r2SCAN meta-GGA predicts that Mg6IrBi2 [P-62m] has a first-neighbor distance r(Mg–Ir) of 2.70 Å and a first-neighbor distance r(Mg–Bi) of 3.00 Å.
r2SCAN meta-GGA predicts that YPtF₇ [P2₁/c, #14] has a first-neighbor distance r(Pt–F) of 1.93 Å and a first-neighbor distance r(Y–F) of 2.16 Å.
r2SCAN meta-GGA predicts that Li₁₄Cd₂O₉ [P3̄, #147] has a first-neighbor distance r(Li–O) of 1.83 Å and a first-neighbor distance r(Cd–O) of 2.09 Å.
r2SCAN+rVV10 predicts that La₄AsP₂N [Cmcm, #63] has a first-neighbor distance r(La–N) of 2.30 Å, a first-neighbor distance r(La–P) of 2.92 Å and a first-neighbor distance r(La–As) of 3.25 Å.
r2SCAN meta-GGA predicts that C36 TiCr₂ [P6₃/mmc, #194] has a dNN(Cr–Cr) of 2.37 Å and a first-neighbor distance r(Ti–Cr) of 2.79 Å.
r2SCAN meta-GGA gives Ca₂Au₆GeSi [Pmmn, #59] a first-neighbor distance r(Au–Si) of 2.44 Å, a first-neighbor distance r(Au–Ge) of 2.51 Å and a first-neighbor distance r(Ca–Au) of 3.08 Å.
r2SCAN meta-GGA predicts that RbNa₂SbO₄ [I4̄2m, #121] has a first-neighbor distance r(Sb–O) of 1.89 Å, a first-neighbor distance r(Na–O) of 2.33 Å and a first-neighbor distance r(Rb–O) of 2.87 Å.
r2SCAN meta-GGA predicts that Ba₃In₃Ga₂ [P6₃/mmc, #194] has a first-neighbor distance r(In–Ga) of 2.88 Å and a first-neighbor distance r(Ba–Ga) of 3.38 Å.
r2SCAN meta-GGA predicts that Ba₂Pt₂In₃Sn [Cm, #8] has a first-neighbor distance r(Pt–Sn) of 2.75 Å, a first-neighbor distance r(Pt–In) of 2.78 Å and a first-neighbor distance r(Ba–Pt) of 3.36 Å.
r2SCAN+rVV10 predicts that Rb₂Pu₃S₆ [C2/m, #12] has a first-neighbor distance r(Pu–S) of 2.74 Å and a first-neighbor distance r(Rb–S) of 3.35 Å.
r2SCAN meta-GGA predicts that AmTi₂O₆ [C2/m, #12] has a first-neighbor distance r(Ti–O) of 1.85 Å and a first-neighbor distance r(Am–O) of 2.19 Å.
r2SCAN meta-GGA predicts that Y₃Ni₆Sn₅ [Immm, #71] has a first-neighbor distance r(Ni–Sn) of 2.53 Å and a first-neighbor distance r(Y–Ni) of 2.90 Å.